Computed values

At the DFT (LDA) level, OsRu3B8 (Amm2) shows a DOS within ~0.4 eV of E_F of 0.228 states/eV per atom.
At the optB86b-vdW level, a substitutional Ta impurity at the Nb site (next to 3 S and 3 Se) in NbMoSSe₃ (#156) (dopant: Ta, 25%) shows a DOS within ~0.4 eV of E_F of 0.371 states/eV per atom.